Compound  Space group  System  Method  Remark  Formation energy E_f [eV]
NbScSr2O6  C2/m  neutral strontium monovacancy (VSr), 30 atoms per supercell, pure elements as reference  vdW-DF-C09  doubtful: it includes the strain energy of another functional's geometry  9.76
GaPd2MgSr  I-4m2  neutral palladium monovacancy (VPd), 25 atoms per supercell, pure elements as reference  hybrid DFT (HSE06)  doubtful: it includes the strain energy of another functional's geometry  1.72
AlGa4Au3Ca2  P-4m2  neutral calcium monovacancy (VCa), 30 atoms per supercell, pure elements as reference  r2SCAN+rVV10  doubtful: it includes the strain energy of another functional's geometry  3.59
Rh3NiAl4  P4/mmm  neutral Rh-on-Al antisite (8-fold site), 32-atom cell, from the pure elements  DFT (r2SCAN)  -  3.14
SnCs2Br4I2  I4/mmm  neutral bromine monovacancy (VBr), 36 atoms per supercell, pure elements as reference  PET-OMAD-S (machine-learned potential)  -  1.25
HfZrS3Te  P2/m  neutral Hf interstitial, 24-atom cell, from the pure elements  optB88-vdW  doubtful: it includes the strain energy of another functional's geometry  -1.28
SnZr3Te8  P63mc  neutral zirconium interstitial (Zr_i), 24 atoms per supercell, pure elements as reference  DFT (r2SCAN)  doubtful: it includes the strain energy of another functional's geometry  -2.74
Ta3VCr7Al  P3m1  neutral Cr vacancy (site 2 of 3), 36-atom cell, from the pure elements  hybrid DFT (HSE06)  doubtful: it includes the strain energy of another functional's geometry  2.25
In4Ag2Au3  P3m1  neutral silver on the gold site (AgAu) (next to 1 Ag and 7 In), 36 atoms per supercell, pure elements as reference  DFT (r2SCAN)  -  0.77
B7P4AsSb2  Cm  neutral lithium interstitial (Li_i), 42 atoms per supercell, pure elements as reference  SevenNet-l3i5 (machine-learned potential)  -  0.44
Y4RuNi3  P4/mmm  neutral Ni vacancy (site 1 of 2), 32-atom cell, from the pure elements  DFT (r2SCAN)  -  0.84
PtSn4Se10  P-3m1  neutral selenium monovacancy (VSe) (site 4 of 5), 45 atoms per supercell, pure elements as reference  r2SCAN+rVV10  -  2.27